{"formula": "CuSc6Se5", "sg": "C2/m", "xc": "r2SCAN", "closest Cu–Sc contact distance [Å]": 2.57, "closest Sc–Se contact distance [Å]": 2.73}
{"formula": "ScPd9Au2", "sg": "P4/mmm", "xc": "r2SCAN", "nearest-neighbour spacing d(Pd–Pd) [Å]": 2.79, "closest Sc–Pd contact distance [Å]": 2.79, "closest Pd–Au contact distance [Å]": 2.80}
{"formula": "WFeP", "sg": "P21/m", "xc": "r2SCAN", "closest Fe–P contact distance [Å]": 2.16, "closest W–P contact distance [Å]": 2.34}
{"formula": "BaZrSe3", "sg": "Pm-3m", "xc": "r2SCAN+rVV10", "closest Zr–Se contact distance [Å]": 2.62, "closest Ba–Se contact distance [Å]": 3.70}
{"formula": "Ba13Y6F43", "sg": "R3", "xc": "r2SCAN", "closest Y–F contact distance [Å]": 2.25, "closest Ba–F contact distance [Å]": 2.62}
{"formula": "Zr4FeAu", "sg": "P4/mcc", "xc": "r2SCAN", "closest Zr–Fe contact distance [Å]": 2.69, "nearest-neighbour spacing d(Au–Au) [Å]": 2.86}
{"formula": "CsRb2CdF6", "sg": "P-1", "xc": "r2SCAN", "closest Cd–F contact distance [Å]": 2.13, "closest Cs–F contact distance [Å]": 2.78, "closest Rb–F contact distance [Å]": 2.80}
{"formula": "CaZnZr2N4", "sg": "Cmcm", "xc": "r2SCAN", "closest Zn–N contact distance [Å]": 1.96, "closest Zr–N contact distance [Å]": 2.12, "closest Ca–N contact distance [Å]": 2.41}
{"formula": "Cs2Hf(BO3)2", "sg": "R-3m", "xc": "r2SCAN+rVV10", "closest B–O contact distance [Å]": 1.38, "closest Hf–O contact distance [Å]": 2.08, "closest Cs–O contact distance [Å]": 2.97}
{"formula": "CaNiZnGe2", "sg": "I-4m2", "xc": "r2SCAN", "closest Ni–Ge contact distance [Å]": 2.44, "closest Zn–Ge contact distance [Å]": 2.44, "closest Ca–Ge contact distance [Å]": 3.15}
{"formula": "K3FeOs2O9", "sg": "P-3m1", "xc": "r2SCAN+U", "closest Os–O contact distance [Å]": 1.87, "closest Fe–O contact distance [Å]": 2.03, "closest K–O contact distance [Å]": 2.74}
{"formula": "BaHgSnS4", "sg": "Pnn2", "xc": "r2SCAN+rVV10", "closest Sn–S contact distance [Å]": 2.35, "closest Hg–S contact distance [Å]": 2.39, "closest Ba–S contact distance [Å]": 3.21}
{"formula": "La4PCl5", "sg": "C2/m", "xc": "r2SCAN+rVV10", "closest La–P contact distance [Å]": 2.76, "closest La–Cl contact distance [Å]": 2.90}
{"formula": "CsHg2", "sg": "Imma", "xc": "r2SCAN", "nearest-neighbour spacing d(Hg–Hg) [Å]": 3.12, "closest Cs–Hg contact distance [Å]": 3.80}
{"formula": "MnFe5", "sg": "Cmmm", "xc": "r2SCAN", "nearest-neighbour spacing d(Fe–Fe) [Å]": 2.48, "closest Mn–Fe contact distance [Å]": 2.52}
{"formula": "Pt3Rh2Se10", "sg": "P-3m1", "xc": "r2SCAN+rVV10", "closest Rh–Se contact distance [Å]": 2.47, "closest Pt–Se contact distance [Å]": 2.51}
{"formula": "Sr2MnZn2As2O2", "sg": "I4/mmm", "xc": "r2SCAN", "closest Mn–O contact distance [Å]": 2.07, "closest Zn–As contact distance [Å]": 2.56, "closest Sr–O contact distance [Å]": 2.63}
{"formula": "Sr2AgAu6Si", "sg": "C2/m", "xc": "r2SCAN", "closest Au–Si contact distance [Å]": 2.47, "closest Ag–Au contact distance [Å]": 2.74, "closest Sr–Au contact distance [Å]": 3.23}
{"formula": "Ti4FeCo5", "sg": "P4/mmm", "xc": "r2SCAN", "closest Fe–Co contact distance [Å]": 2.50, "closest Ti–Co contact distance [Å]": 2.57}
{"formula": "La3Mg2Zn", "sg": "Cmmm", "xc": "r2SCAN", "closest La–Zn contact distance [Å]": 3.22, "closest La–Mg contact distance [Å]": 3.39}
{"formula": "La2ScMg6", "sg": "P6/mmm", "xc": "r2SCAN", "nearest-neighbour spacing d(Mg–Mg) [Å]": 2.95, "nearest-neighbour spacing d(La–La) [Å]": 3.30, "nearest-neighbour spacing d(Sc–Sc) [Å]": 3.30}
{"formula": "Na3U3SnS8", "sg": "R-3m", "xc": "r2SCAN", "closest U–S contact distance [Å]": 2.73, "closest Sn–S contact distance [Å]": 2.84, "closest Na–S contact distance [Å]": 2.93}
{"formula": "clinopyroxene CaFeGe2O6", "xc": "r2SCAN+U", "closest Ge–O contact distance [Å]": 1.72, "closest Fe–O contact distance [Å]": 2.09, "closest Ca–O contact distance [Å]": 2.35}
{"formula": "Zr6TiZn5", "sg": "Cmmm", "xc": "r2SCAN", "closest Zr–Zn contact distance [Å]": 2.84, "closest Zr–Ti contact distance [Å]": 2.93}
{"formula": "Cu2AlSe2S", "sg": "Cc", "xc": "r2SCAN", "closest Al–S contact distance [Å]": 2.25, "closest Cu–S contact distance [Å]": 2.25, "closest Cu–Se contact distance [Å]": 2.38, "closest Al–Se contact distance [Å]": 2.40}
{"formula": "Mg14TiCu", "sg": "P-6m2", "xc": "r2SCAN", "closest Mg–Cu contact distance [Å]": 2.99, "nearest-neighbour spacing d(Mg–Mg) [Å]": 3.01, "closest Mg–Ti contact distance [Å]": 3.09}
{"formula": "LiThNS", "sg": "P4/nmm", "xc": "r2SCAN", "closest Th–N contact distance [Å]": 2.33, "closest Li–S contact distance [Å]": 2.45}
{"formula": "La3PuO4Cl4", "sg": "Pmm2", "xc": "r2SCAN+U", "closest Pu–O contact distance [Å]": 2.34, "closest La–O contact distance [Å]": 2.38, "closest Pu–Cl contact distance [Å]": 3.15, "closest La–Cl contact distance [Å]": 3.16}
{"formula": "VCoP", "sg": "P21/m", "xc": "r2SCAN", "closest Co–P contact distance [Å]": 2.18, "closest V–P contact distance [Å]": 2.36}
{"formula": "V2Ru3Ge", "sg": "Cmmm", "xc": "r2SCAN", "closest Ru–Ge contact distance [Å]": 2.54, "closest V–Ru contact distance [Å]": 2.58}
{"formula": "MnCu15Au4", "sg": "P4/mmm", "xc": "r2SCAN", "nearest-neighbour spacing d(Cu–Cu) [Å]": 2.58, "closest Mn–Cu contact distance [Å]": 2.58, "closest Cu–Au contact distance [Å]": 2.63}
{"formula": "protoamphibole Mg7Si8O22F2", "xc": "r2SCAN", "closest Si–O contact distance [Å]": 1.59, "closest Mg–O contact distance [Å]": 1.99, "closest Mg–F contact distance [Å]": 2.03}